First-principles data

HfZrO4 [Pc], Ga on Hf's site next to Ta on Hf's site, polar orthorhombic phase, Hf and Zr in alternate (001) planes, charge -1, spin 1/2, about C1 symmetry, nucleus: Zr with 7 O at 2.03 to 2.29 Å, 3.44 Å from the atom with the most spin | DD-PBE0 on HSE06 geometries | integrated spin magnetization in the atom's Voronoi volume: 0.011 electrons
InGaZnO₄ in a low-density amorphous state at 5.53 g/cm³, O atom (bonded to 4 In; 3.35 Å from the defect) at an O vacancy with one H 2.7 Å away (charge -1; as H on metal; the missing O was bonded to 2 In and 1 Zn; the metals nearest to the vacant site are Zn at 1.7 Å, In at 1.7 Å, In at 2.3 Å, Zn at 3.2 Å and In at 3.3 Å) | r²SCAN (remark: not checked against measurements; a learned potential made the glass; metals trap two of the electrons, and in HSE06 such forms are almost never as stable as charge +1; without the cell's charged background, about 0.2 eV higher per unit of positive charge; with the core hole its sign may differ) | initial-state ΔBE(O 1s) vs. the O mean in the defect-free film: -0.56 eV | initial-state chemical shift of the O 1s XPS binding energy from the same atom's defect-free value: -0.20 eV
hydrogen interstitial near the interface between orthorhombic Hf₀.₅Zr₀.₅O₂(100) and amorphous SiO₂, 1.8 Å from interface 1 in a-SiO₂, bonded to 1 O for q = +1 and to 1 Si for q = -1 | r²SCAN (remark: one site in one model; the H stays a proton, with its electrons on the stack's own atoms; the same calculation in HSE06 missed its lab check) | effective correlation energy U for defect charge q = 0: -2.82 eV
H_i in a-In-Al-O (In:Al = 2:1) | DD-PBE0 (remark: a learned potential made the glass; not checked against measurements; some of its traps are shallow in r2SCAN, and may ionise in a larger cell) | standard deviation of the (+1/-1) charge transition level over sites: 0.25 eV | spread (1σ) of the +1/-1 defect transition level over sites, once any downhill hop has occurred in each charge state: 0.25 eV
otherwise H-covered Si(001)-2×1, reaction SiF4(g) → SiF3* + F* (dissociative adsorption) at neighbouring atoms of two dimers in one row (bare Si and bare Si), 2.36 nm² cell | transition-state theory on HSE06-D3(BJ)//r2SCAN+rVV10 (remark: r2SCAN+rVV10 missed its lab check on barriers) | log10[k(800 °C)/s⁻¹], starting from the adsorbed state: 9.7
non-crystalline Ga-Zn oxide of metal composition Ga:Zn = 1:1, O atom (bonded to 2 Ga and 1 Zn; 2.42 Å from the defect) at interstitial H (charge -1; as H on metal; nearest metals Zn at 1.6 Å, Ga at 2.1 Å, Ga at 2.4 Å, Zn at 3.0 Å and Zn at 3.1 Å) | LAK on r2SCAN geometries (remark: such values missed their lab check; a learned potential made the glass; usually not the lowest form at this charge) | ¹⁷O quadrupolar coupling constant C_Q: -4.21 MHz
third stable intermediate on the aqueous HF₂⁻ pathway for Mo-O bond breaking in MoO₂(OH)-OMoO₂OH as a cluster model of MoO₃, 4 further explicit waters, etchant at 1 mol/L, a path on which the metal first binds the new group; at this point: with the bond whole and a new group other than water on the metal | B3LYP-D4/C-PCM | molybdenum–oxygen separation along the bond to the leaving group: 2.306 Å
zinc-blende SiGe [F-43m], Ag on Si's site, an ordered alloy, charge -2, spin 1/2, about C1 symmetry, nucleus: Ge with 3 Si at 2.37 to 2.39 Å and 1 Ag at 2.49 Å, with the most spin | HSE (remark: the isotropic part lacks core polarization) | ⁷³Ge principal hyperfine coupling constant of smallest magnitude: -75.8 MHz | intermediate-magnitude principal value of the ⁷³Ge hyperfine tensor: -76.3 MHz | germanium-73 hyperfine interaction along the principal axis of strongest coupling: -119 MHz
Sb-for-Ti substitution in amorphous TiB₂, averaged over sites | RPBE on r2SCAN geometries (remark: not checked against measurements; a learned potential made the glass; other atoms move most in some hops; some hops end in hardly any well; sites were chosen for an easy hop of the host's atom) | vacancy-mediated migration barrier into an adjacent Ti vacancy: 0.89 eV
amorphous In-Ga-Zn-O (In:Ga:Zn = 5:1:6), Zn atom (neighbours O at 1.93, 1.97 and 2.04 Å; H at 1.71 Å; nearest metal Zn at 2.93 Å; 1.71 Å from the defect) at an O vacancy holding one H (charge -1; as H on metal; the missing O was bonded to 4 Zn; nearest metals Zn at 1.8 Å, Zn at 1.9 Å, Zn at 2.1 Å, Zn at 2.1 Å and Ga at 3.5 Å) | r²SCAN (remark: not checked against measurements; a learned potential made the glass; it may ionize in a larger cell; metals trap two of the electrons, and in HSE06 such forms are almost never as stable as charge +1; without the cell's charged background, about 0.2 eV higher per unit of positive charge; with the core hole its sign may differ) | initial-state ΔBE(Zn 1s) vs. the Zn mean in the defect-free film: 0.55 eV | initial-state chemical shift of the Zn 1s XPS binding energy from the same atom's defect-free value: 0.72 eV
elementary step Al(Me-amd)(C₂H₅)* → Al(C₂H₅)* + Me-amd* on the Al-terminated NiAl(100) surface, Me-amd: N,N'-dimethylacetamidinate | optB88-vdW//rev-vdW-DF2 (remark: this method puts whole depositions too far uphill) | surface reaction energy ΔE, each adsorbate in its own cell: -0.14 eV
MgZn7Se8 [F-43m], B on Mg's site, an ordered alloy, with the pure elements as reservoirs | r2SCAN with HSE06 band edges (remark: not checked against measurements) | E_form (E_F at midgap): 3.52 eV | lowest-formation-energy charge state at midgap: 1 e
P42/nmc tetragonal HfO₂ containing 6.25% aluminum and 6.25% niobium on the metal sites, -2% biaxial strain relative to the polar phase's (001) plane, lowest-energy orientation for this phase, one Hf₂₈Al₂Nb₂O₆₄ SQS cell | DFT-LDA (remark: the same calculation in r2SCAN+rVV10 missed its lab check; the tetragonal cell is distorted, and is tetragonal only on average) | film energy relative to the polar orthorhombic phase (Pca2_1) film: 26.3 meV per formula unit
outward diffusion of S on Si-terminated RhSi (011) (MnP type), lattice parameters ordered b < a < c, 1.3 atoms nm⁻² S, S moving from its lowest-energy site at 0–2.15 Å depth up to its lowest-energy site on the surface | rev-vdW-DF2 (remark: not checked against measurements; metastable, as a structure with a displaced host atom lies over 1 eV lower; the saddle leads to a state with a displaced host atom; not the effective barrier, as the route passes a lower minimum that would trap the atom) | energy of the saddle point relative to the starting site, without zero-point energy: 0.18 eV
single V atom on freestanding 1T-PtS₂ monolayer with two S vacancies at nearest sites on opposite faces, at the site with the largest binding energy | r2SCAN+rVV10 (remark: a lower state that displaces an atom of the sheet isn't counted) | absolute out-of-plane displacement from the sheet mid-plane: 1.09 Å | Bader charge on the V atom: 1.38 e | Hirshfeld-partitioned spin magnetization on V: 2.02 μ_B | net magnetic moment (spin): 3 μ_B | shortest vanadium–sulfur distance: 2.33 Å | shortest vanadium–platinum distance: 2.41 Å
N₂H₄* → 2 NH₂* on C₆H₆-precovered Mo(110) (1.7 C₆H₆/nm²), surface cell area 1.75 nm² | RPBE//rev-vdW-DF2 (remark: not checked against measurements) | surface reaction energy ΔE, each adsorbate in its own cell: -2.55 eV
zinc oxide, tin-on-zinc substitution next to an oxygen vacancy (Sn(Zn)–V(O)), most stable configuration of each charge state | HSE (remark: not checked against measurements) | V_rel (q = +2, E_F = VBM): 10.5 Å^3 | defect relaxation volume in charge state +2 at E_F = E_CBM: 15.6 Å^3 | sensitivity of the defect formation energy to biaxial tensile strain in the (001) plane, charge state +2, electron chemical potential at the VBM: -131 meV/% | strain sensitivity of the defect formation energy under [100] uniaxial tensile stress, signed minimum over orientations (q = +2, Fermi level at VBM): -40 meV/% | maximum strain derivative of the defect formation energy over orientations, uniaxial tension along [100], charge state +2, Fermi level at the VBM: -35 meV/%
Ge_Zn-doped Zn₂SnO₄ (P₄₁₂₂) at 3.12% Zn-site occupancy, 7.7×10²⁰ cm⁻³, periodic neutral impurity centers of point group 2, first coordination shell of 6 O, pristine r2SCAN lattice vectors, non-SOC calculation | TASK on r2SCAN geometries (remark: not checked against measurements; another form is close in energy, and other methods may prefer it) | Fermi level referenced to the CBM in the charged, jellium-compensated undoped cell with as many conduction electrons: 1.300 eV
I adatom on the Si-terminated (110) surface of Mo₅Si₃ | r2SCAN+rVV10//rev-vdW-DF2 (remark: the same calculation in rev-vdW-DF2 missed its lab check on binding energies) | G_ads (harmonic), 10 Pa, 200 °C: -2.14 eV | G_ads (harmonic), 10 Pa, 300 °C: -1.93 eV | G_ads (harmonic), 10 Pa, 400 °C: -1.72 eV
surface-fluorinated rutile GeO₂(110) with F in terminal (5.6 nm⁻²) and bridging (5.6 nm⁻²) sites, plus 2 F in place of each of 0.9 O atoms per nm², 1.07 nm² surface cell | HSE06//r2SCAN+rVV10 (remark: a rebuilt layer, which a real surface needn't reach; sensitive to the slab's thickness) | change in vacuum level on surface modification, aligned to the potential in the slab interior: -0.25 eV
second transition state in the aqueous cleavage of the Si-O bond of SiH(CH3)2-OSiH3 (a cluster model of a silylated oxide or low-k film) by HF2⁻, 3 further explicit waters, etchant at 1 mol/L, associative path; at this point: Si-O breaks and H transfer | ωB97M-V/SMD//B3LYP-D4 | bond order (Wiberg) of the Si–O linkage to the departing fragment: 0.19 | IAO net charge q(Si) of the central atom: 1.40 e | intrinsic atomic orbital (IAO) charge of the departing oxygen: -0.97 e
elementary step Si₂H₆* → SiH₃SiH₂* + H* on the Si termination of tetragonal WSi₂(112) at 16.9 nm⁻² F precoverage, surface cell area 1.24 nm² | RPBE//rev-vdW-DF2 (remark: the surface itself rearranges; the layer rearranges into a lower form than its reference; the layer has a lower arrangement that the search missed; counts from the reactant's rearranged layer; the top may be too high, as its layer is in a higher form than the reactant's; may include a further rebuilding of the surface; the reactant is unbound in this method, so this means little) | transition-state energy relative to the adsorbed reactant: 2.20 eV
an extra Bi atom in amorphous ZrB2, relaxed from the largest voids, mean over sites | RPBE on r2SCAN geometries (remark: the same calculation in r2SCAN missed its lab check; a learned potential made the glass; some hops end in hardly any well; single hops understate the barrier to diffusion) | lowest single-hop migration barrier: 3.20 eV | saddle-point solution energy of the lowest-barrier hop vs. bulk Bi: 6.26 eV
vacant O site with H introduced at the defect near the boundary between Si₄O₅N₂ and (001)-oriented Si, a-Si₄O₅N₂ side of interface 1, d = 4.7 Å | HISS (remark: one site in one model; shallow levels aren't counted) | stable defect charge at E_F − E_V = 0, with E_V that of Si: 1 e | stable charge state at the Si CBM: 0.00 e
bulk CdTe (F-43m) in which 3.12% of the tellurium sites are occupied by iodine (impurity density 4.5×10²⁰ cm⁻³), regular array of uncharged dopant atoms, r2SCAN+rVV10-optimized cell of the undoped host, spin-orbit effects omitted | HSE06 on r2SCAN geometries (remark: this method missed its lab check; the sampled k-points may miss some valleys) | shift of the absorption edge to higher energy in the dopant-free host with the same number of extra electrons in jellium: 1.110 eV | optical mass m_opt with the donors replaced by host atoms and jellium at the same free-electron count: 0.338 m0 | Drude plasma frequency of the pristine host with the same electron concentration and a uniform compensating background: 1.36 eV
gaseous Mg(NEtMe)2, name: bis(ethylmethylamido)magnesium | binary-encounter-Bethe (BEB) theory on Hartree-Fock orbitals with an ωB97M-V threshold (remark: this method missed its lab check) | maximum total ionisation cross section by electron impact: 23.8 Å²
gas-phase protolysis Hf(N(CH3)2)4 + (CH3)2NNH2 → Hf(CH3N(CH3)NH)(N(CH3)2)3 + HN(CH3)2 | ωB97X-D3(BJ) | reaction entropy change ΔS at 298 K and a pressure of 1 bar: -17.1 J/(mol K) | vibrational zero-point term in Δ_rH: 2.3 kJ/mol
platinum [Fm-3m], interstitial N at the dislocation whose line lies at 60° to its 1/2⟨110⟩ Burgers vector, b = 1/2⟨110⟩, ξ ∥ ⟨110⟩, (111) glide plane, defect repeated periodically every 8.3 Å along the line | GGA-PBEsol | nearest-neighbor distance of N at the dislocation core: 1.94 Å | Löwdin charge on N at the dislocation core: -0.60 e | separation between the most favourable binding site and the centre of the dislocation core: 3.5 Å | Voronoi excess volume of its most favourable core site before segregation: 4.6 %
3C-silicon carbide, boron-on-carbon substitution next to a carbon vacancy (B(C)–V(C)), 3C polytype, charge 0, spin 1/2, about Cs symmetry, nucleus: C with 4 Si at 1.87 to 1.88 Å, 1.87 Å from the atom with the most spin, mean of 2 alike | PBEsol on HSE06 geometries (remark: not a gapped ground state in this method) | isotropic ¹³C hyperfine coupling constant: 9.07 MHz | anisotropic ¹³C HFC A_aniso (A∥ = A_iso + 2A_aniso): 1.68 MHz | integrated spin magnetization in the atom's Voronoi volume: 0.018 electrons
(101)-oriented alpha-cristobalite SiO₂ with a silanol number of 4.9 OH/nm2 (all single silanols), reaction O-AlMe2* + AcOH → O-AlMe(OAc)* + CH4 (co-reactant's ligand exchange; following O-H* + AlMe3 → O-AlMe2* + CH4; the grafted Al is bonded to one O and one OH of the surface), 1.63 nm² supercell | r2SCAN+rVV10 | vacuum-referenced highest occupied level of the reacted slab once any volatile product has desorbed: -7.07 eV | slab ε_LUMO referenced to the vacuum level (after the step, any evolved gas removed): -1.61 eV | outward dipole moment change Δμ per cell after the reaction step, relative to the surface before it, excluding any gas-phase product: 0.26 e Å
shorted wurtzite-Al₀.₆₇Sc₀.₃₃N (0001) capacitor with Pt(111) as the lower and W(110) as the upper electrode, 8 cation planes thick, ordered alloy with zigzag chains of the rarer cation, fcc Pt and bcc W strained to fit the film, abrupt single-domain model, polarized away from the top interface | PBEsol on r2SCAN+rVV10 geometries (remark: not checked against measurements; an electrode reconstructed) | out-of-plane electric field E_film (negative if opposed to the polarization P): 6.3 MV/cm
c-boron nitride, oxygen-on-nitrogen substitution next to a silicon-on-boron substitution (O(N)–Si(B)), charge +1, spin 1/2, about Cs symmetry, nucleus: Si with 1 O at 1.66 Å and 3 N at 1.69 to 1.75 Å, part of the defect, 2.54 Å from the atom with the most spin | HSE (remark: this charge is never the stable one) | integrated spin magnetization in the atom's Voronoi volume: 0.163 electrons | PAW-sphere s spin population of the atom: 0.013 electrons | p-projected spin magnetization within the atom's PAW sphere: 0.049 electrons | d contribution to the site's PAW-sphere spin magnetisation: 0.026 electrons